{"formula": "HfFePtAl", "sg": "F-43m", "case": "Zn substituting for Al, 1 in 8", "xc": "r2SCAN+rVV10", "ΔE_sub [eV]": 1.00}
{"formula": "ferroelectric LiTaO3", "sg": "R3c", "case": "As substituting for Li, 1 in 8", "xc": "r2SCAN", "ΔE_sub [eV]": 6.56}
{"formula": "tetragonal perovskite CsSrCl3", "case": "selenium substitutional on chlorine (SeCl) (2-fold site), 1/18 substitution", "xc": "r2SCAN+rVV10", "ΔE_sub [eV]": 3.38}
{"formula": "Ta3Zn2N", "sg": "P4132", "case": "Se substituting for N, 1 in 4", "xc": "LDA", "remark": "doubtful: it includes the strain energy of another functional's geometry", "ΔE_sub [eV]": 5.18}